Calculations on the band of the wag of SiH2 bonded to two Si (2 modes per cell) at the reacting site before the step H* + H* → H2(g) (with one atom from each of two neighbouring top atoms that aren't dimerised (SiH-H and SiH-H); each site atom also has an outer H) on H-covered Si(001)-2×1 (2.4 nm² cell) with GGA-PBEsol yield a harmonic wavenumber (intensity-weighted mean) of 622 cm-1.

With GGA-PBEsol, we obtain for the band of the Si-O stretch of OH bonded to Si (mixed with the motion of the slab's own bonds; bend of OH bonded to Si; the higher in wavenumber of 2 such; one mode per cell) at the reacting site after the step O-H* + SiPh(OMe)3 → O-SiPh(OMe)2* + MeOH on α-cristobalite SiO2(101) with a single-silanol density of 4.9 nm⁻² (slab model with a cell area of 1.6 nm²) (remark: such values missed their lab check in r2SCAN+rVV10; the product may have lower forms) a harmonic wavenumber of 1004 cm-1.

With PBEsol at r2SCAN's lattice, we obtain for Sn on Hf's site next to interstitial O in monoclinic HfO2 (P21/c) (charge +2, C1 symmetry, local vibrational mode: the only one) (remark: its lab check passed, but had no case like this; may lie within the host's longitudinal optical band) a harmonic wavenumber of 843 cm-1.

Calculations on the Mg_Si-Hf_Si complex in beta-Si3N4 (charge 0, C1 symmetry, local vibrational mode: the highest of 4, mostly of atoms other than the defect's Mg) with PBEsol at r2SCAN's lattice yield a harmonic wavenumber of 1186 cm-1.